Calculated properties

| compound | symmetry | system | method | remark | result |
|---|---|---|---|---|---|
| (10-10)-oriented In2MgRh3 surface | P-3m1, No. 164 | 15.5 Å film | HSE03 | doubtful: it includes the strain energy of another functional's geometry | surface energy per unit area 1.90 J/m2 |
| Al5P2Sb3 | I-4m2, No. 119 | - | DFT (PBEsol) | - | lowest optical-branch frequency at the BZ center (negative for an imaginary mode) 52.44 cm-1 |
| (010)-oriented CY3 surface | Immm, No. 71 | 5.0 Å film | DFT (PBEsol) | - | surface energy per unit area 0.91 J/m2 |
| ZrPo | P63/mmc | (10-10) surface, 16.3 Å film | HSE06 hybrid DFT | doubtful: it includes the strain energy of another functional's geometry | surface energy per unit area 0.64 J/m2 |
| IrPb | Cmcm | - | vdW-DF-C09 | - | near-Fermi-level density of states (DOS, window half-width ≈ 0.4 eV) 0.614 states/eV per atom |
| C2MoTa | P-3m1, No. 164 | Ge_{C} center, 1 in 18 | r2SCAN meta-GGA | - | lattice parameter a 3.058 Å; unit-cell parameter c 5.667 Å; doped-site bond distance d_avg, averaged over the 6 nearest neighbours 2.499 Å; volume change per atom 3.482 % |
| IrS4Sn | P2/m, No. 10 | free-standing 2D crystal, 1 layer | r²SCAN-L | - | near-Fermi-level density of states (DOS, window half-width ≈ 0.2 eV) 0.937 states/eV per atom |
| Ca3Ir2Si4 | C2/m | Sr substituting for Ca (8-fold site), 1 in 9 | DFT-LDA | - | near-Fermi-level density of states (DOS, window half-width ≈ 0.4 eV) 0.416 states/eV per atom |
| Ca3Ge4Ir2 | C2/m, No. 12 | Fe_{Ir} center, 1 in 8 | vdW-DF2 | doubtful | net μ_spin per cell 0.050 μB; maximum local spin moment 0.061 μB |
| Ca2CoTeO6 | P21/c | neutral O vacancy (site 3 of 3), 40-atom cell, from the pure elements | DFT (PBEsol) | - | defect formation enthalpy ΔHf 3.06 eV |
| Pd5Si | Cmcm, No. 63 | - | TM | - | near-Fermi-level density of states (DOS, window half-width ≈ 0.4 eV) 0.702 states/eV per atom |
| (110)-oriented CoGaRuV surface | P4mm, No. 99 | 6.3 Å film | MVS | doubtful | work function φ 4.84 eV |
| Mg4STe3 | Pmn21 | Br substituting for S, 1 in 4 | DFT-LDA | doubtful: it includes the strain energy of another functional's geometry | substitutional energy 1.86 eV |
| AlCMoTi | P63mc, No. 186 | - | vdW-DF3-opt2 | - | near-Fermi-level density of states (DOS, window half-width ≈ 0.4 eV) 0.432 states/eV per atom |
| MgPd6Zn5 | Cmmm | (010) surface, 12.3 Å film | DFT (PBEsol) | - | near-Fermi-level density of states (DOS, window half-width ≈ 0.2 eV) 0.395 states/eV per atom |
| Br5CsRb4 | I4/mmm, No. 139 | - | HISS+SOC | - | calculated direct gap Eg,dir 5.669 eV |
| Cu3PS2Se2 | Pmn21 | Te substituting for Se (site 1 of 2), 1 in 8 | HSE06 hybrid DFT | - | calculated maximum gap around the Fermi energy 1.413 eV; calculated occupied-unoccupied gap 1.413 eV |
| (110)-oriented BrIKRb surface | P4/mmm, No. 123 | 10.4 Å film | r2SCAN meta-GGA | - | surface energy per unit area 0.11 J/m2 |
| SnSi4 | Cm | B substituting for Si (site 2 of 5), 1 in 24 | DFT (PBEsol) | - | calculated occupied-unoccupied gap 0.000 eV |
| CdHg3S2Se2 | Cmm2, No. 35 | - | mBEEF | - | mean atomic volume 27.8 Å³ per atom |
| (010)-oriented Ni2Sc2Si surface | C2/c, No. 15 | 5.0 Å film | AM05 | doubtful: it includes the strain energy of another functional's geometry | surface energy per unit area 2.02 J/m2 |
| (100)-oriented Nb3Ru5Ti2 surface | C2/m, No. 12 | 19.4 Å film | HSEsol | - | work function φ 3.97 eV |
| Al3Ga2O8 | C2/m, No. 12 | P_{O} center (site 1 of 3), 1 in 16 | r2SCAN meta-GGA | - | substitutional energy 4.64 eV |
| (010)-oriented Ge2SiSn3 surface | Cm, No. 8 | 4.3 Å film, hydrogen-capped | HSE06 hybrid DFT | - | calculated direct gap Eg,dir 2.663 eV |
| Ca2ZnCdAs2 | P2/m | - | HSE06 hybrid DFT | - | ρ_calc 4.586 g cm⁻³; avg. NN distance rNN 2.746 Å; lattice parameter a 6.921 Å; lattice parameter b 4.265 Å; unit-cell parameter c 10.19 Å; ∠(a, c) of the conventional cell 101.0 degrees |
| Ir3Sn | P4/mmm, No. 123 | - | PET-OMat-S (machine-learned potential) | - | mean atomic volume 15.9 Å³ per atom |
| YPdSn | P-62m | - | HSE12s | - | elastic stiffness constant C33 125.7 GPa; elastic stiffness constant C44 61.29 GPa; Poisson's ratio from the Hill-averaged bulk and shear moduli 0.299 |
| CoMoTi2 | Fm-3m, No. 225 | vanadium substituting for Ti, 1 in 16 | r²SCAN+SOC | - | substitutional energy 0.03 eV |
| (110)-oriented GaRu2V2 surface | Cmcm, No. 63 | 5.9 Å film | HSE06 hybrid DFT | - | calculated band-gap energy 0.00 eV |
| Co3IrRu3Ta | P-4m2, No. 115 | neutral Ta_{Co} center (next to 2 Co, 2 Ir, 6 Ru and 2 Ta), 32-atom cell | DFT-LDA | - | near-Fermi-level density of states (DOS, window half-width ≈ 0.4 eV) 1.175 states/eV per atom |
| GaIn3O8Sr2 | R-3m, No. 166 | - | r2SCAN meta-GGA | - | bulk elastic modulus 133 GPa |
| Ge7La8Si | Cm, No. 8 | - | PET-MAD-S 1.6 (machine-learned potential) | - | mean atomic volume 26.6 Å³ per atom |